[r²SCAN+U] Cu3In2CrO6 in P63/mcm: bulk elastic modulus = 149 GPa
[r2SCAN] orthorhombic K2CuAuS4 in Amm2: bulk elastic modulus = 21 GPa
[r2SCAN] orthorhombic Ba3SnS in Pnma: bulk elastic modulus = 28 GPa
[r2SCAN] tetragonal Mg2Ni4SnSb in P4/mmm: bulk elastic modulus = 129 GPa
[r²SCAN+U+rVV10] spinel ZnCo2O4: bulk elastic modulus = 235 GPa
[r²SCAN+U] ScMoO2 in C2/c: bulk elastic modulus = 141 GPa
[r²SCAN+rVV10] trigonal KYCd2Te4 in P-3m1: bulk elastic modulus = 35 GPa
[r²SCAN+rVV10] monoclinic Cs3AsTe3 in C2/c: bulk elastic modulus = 13 GPa
[r²SCAN+rVV10] AgInS2 in P-4m2: bulk elastic modulus = 63 GPa [experiment: AgInS2 (chalcopyrite, I-42d): bulk modulus = 54.1 GPa]
[r2SCAN] tetragonal BaAg4Al4 in I422: bulk elastic modulus = 74 GPa
[r2SCAN] cubic Lu3CdO in Pm-3m: bulk elastic modulus = 94 GPa
[r²SCAN+rVV10] tetragonal Tl2In2Ga2Te9 in P-4: bulk elastic modulus = 25 GPa